Relaxed structures from a DFT study of the aqueous oxidation of the Si-Si bond of Si(OH)-Si at a corner of a ten-atom cage cut from silicon and capped with H, as on a (111) face (a cluster model of silicon) by H2O2 with NH3; 3 further explicit waters, its parts already together, multistep oxidation

They can include metastable forms and fragments. Learned potentials proposed many of the starting structures.

The reactants' complex (27 H, 1 N, 6 O and 10 Si atoms, singlet), relaxed in B3LYP-D4 in a continuum of water:
44
pbc="F F F"
O 0.114 0.576 1.358
Si -0.183 -0.126 -0.079
Si -2.239 0.583 -0.994
Si -2.67 -0.424 -3.072
Si -2.731 -2.756 -2.815
Si -0.679 -3.513 -1.964
Si 1.025 -2.947 -3.475
Si 1.105 -0.617 -3.737
Si -0.956 0.125 -4.578
Si 1.499 0.391 -1.652
Si -0.265 -2.477 0.104
O -1.219 0.005 3.506
O -0.204 0.212 4.514
N 2.535 0.427 2.488
O 0.035 2.917 4.385
O -0.29 3.147 1.734
O 2.748 2.537 4.387
H -0.715 0.186 2.641
H -2.241 2.066 -1.167
H -3.357 0.258 -0.06
H -3.978 0.05 -3.614
H -3.834 -3.134 -1.887
H -3.006 -3.403 -4.129
H -0.726 -4.996 -1.8
H 0.774 -3.598 -4.791
H 2.335 -3.444 -2.968
H 2.192 -0.261 -4.697
H -1.222 -0.508 -5.901
H -0.916 1.6 -4.784
H 2.829 -0.057 -1.141
H 1.589 1.869 -1.841
H -1.332 -2.884 1.066
H 1.026 -2.991 0.65
H 2.624 -0.464 2.985
H -0.154 1.202 4.57
H 3.269 0.477 1.774
H 2.657 1.212 3.167
H 1.57 0.483 2.022
H -0.173 3.1 3.427
H -0.491 3.539 4.91
H -1.185 3.348 1.422
H -0.154 2.17 1.533
H 3.198 3.326 4.049
H 1.797 2.791 4.453

The products' complex (27 H, 1 N, 6 O and 10 Si atoms, singlet), relaxed in B3LYP-D4 in a continuum of water:
44
pbc="F F F"
O -0.373 -2.25 0.802
Si -0.48 -0.668 0.549
Si -0.712 0.489 2.606
Si -1.036 2.806 2.392
Si -2.8 3.237 0.906
Si -2.331 2.274 -1.181
Si -0.344 3.19 -2.042
Si 1.47 3.092 -0.551
Si 0.865 3.904 1.565
Si 2.196 0.869 -0.366
Si -2.215 -0.06 -0.934
O 0.898 -0.12 -0.203
O 0.092 -2.738 -3.213
N 2.144 -3.164 0.382
O 2.664 -2.577 -2.328
O -0.277 -3.327 3.244
O -1.154 -3.892 -1.093
H 2.973 -1.664 -2.431
H -1.9 -0.05 3.331
H 0.476 0.247 3.479
H -1.366 3.39 3.727
H -2.988 4.709 0.764
H -4.071 2.671 1.44
H -3.427 2.625 -2.134
H -0.601 4.618 -2.384
H 0.025 2.492 -3.307
H 2.591 3.916 -1.091
H 2.013 3.729 2.5
H 0.578 5.364 1.477
H 3.11 0.698 0.797
H 2.935 0.456 -1.59
H -2.002 -0.672 -2.278
H -3.543 -0.53 -0.441
H -0.318 -2.903 2.341
H -0.322 -1.871 -3.343
H 2.211 -4.173 0.542
H 2.796 -2.687 1.012
H 2.397 -2.947 -0.612
H 1.74 -2.579 -2.69
H -0.412 -3.148 -2.46
H 1.152 -2.826 0.573
H 0.374 -2.802 3.732
H -0.908 -3.269 -0.342
H -2.121 -3.862 -1.147

An intermediate (27 H, 1 N, 6 O and 10 Si atoms, singlet), relaxed in B3LYP-D4 in a continuum of water:
44
pbc="F F F"
O -0.56 -1.995 0.787
Si -0.587 -0.484 -0.008
Si -0.789 0.454 2.327
Si -0.954 2.774 2.705
Si -2.811 3.594 1.537
Si -2.683 2.779 -0.658
Si -0.743 3.603 -1.687
Si 1.149 3.042 -0.421
Si 0.905 3.846 1.767
Si 1.435 0.708 -0.369
Si -2.667 0.425 -0.659
O -0.247 -1.233 -1.672
O -1.248 -2.192 -2.156
N 2.054 -2.484 -2.505
O -0.217 -4.312 -0.772
O 2.448 -4.109 -0.217
O 1.882 -2.579 1.945
H -0.514 -2.802 0.227
H -1.995 -0.108 3.028
H 0.351 0.021 3.207
H -1.069 3.157 4.147
H -2.853 5.085 1.542
H -4.082 3.117 2.157
H -3.868 3.252 -1.435
H -0.832 5.085 -1.835
H -0.618 3.034 -3.06
H 2.355 3.658 -1.054
H 2.145 3.538 2.536
H 0.744 5.329 1.767
H 2.348 0.404 0.776
H 2.214 0.353 -1.596
H -3.147 0.016 -2.013
H -3.73 -0.008 0.299
H 3.098 -4.804 -0.039
H -0.916 -3.045 -1.786
H 2.807 -1.834 -2.752
H 1.194 -1.947 -2.209
H 1.836 -3.068 -3.319
H 0.744 -4.434 -0.576
H -0.67 -5.112 -0.466
H 2.353 -3.092 -1.712
H 2.366 -3.572 0.615
H 2.386 -1.751 1.983
H 0.987 -2.312 1.622

An intermediate (27 H, 1 N, 6 O and 10 Si atoms, singlet), relaxed in B3LYP-D4 in a continuum of water:
44
pbc="F F F"
O -2.554 -1.343 -0.863
Si -1.196 -0.428 -0.579
Si 0.363 -1.186 -2.155
Si 1.922 -2.708 -1.264
Si 0.999 -3.676 0.661
Si 0.817 -2.063 2.351
Si 2.953 -1.19 2.794
Si 3.723 -0.115 0.86
Si 4.024 -1.803 -0.736
Si 1.833 1.019 0.048
Si -0.775 -0.445 1.725
O -1.549 1.173 -1.118
O -2.352 1.89 -0.144
N 0.109 3.024 -2.397
O -5.083 1.597 -0.521
O -0.552 3.669 0.667
O -4.813 -0.903 0.571
H -3.363 -1.223 -0.298
H 1.016 -0.075 -2.897
H -0.401 -1.957 -3.192
H 2.096 -3.787 -2.286
H 1.866 -4.798 1.124
H -0.34 -4.255 0.351
H 0.302 -2.742 3.581
H 3.832 -2.301 3.264
H 2.848 -0.228 3.931
H 5.051 0.522 1.152
H 4.634 -1.253 -1.983
H 4.91 -2.921 -0.292
H 1.77 2.204 1.012
H 2.446 1.771 -1.132
H -0.451 0.883 2.305
H -2.049 -0.869 2.397
H 0.272 3.173 0.846
H -1.704 2.579 0.195
H -0.557 2.332 -1.981
H 1.071 2.738 -2.161
H -0.071 3.954 -2.004
H -4.135 1.835 -0.423
H -5.564 2.256 0.003
H 0 3.055 -3.417
H -0.778 4.086 1.513
H -5.034 -0.009 0.21
H -5.536 -1.48 0.282
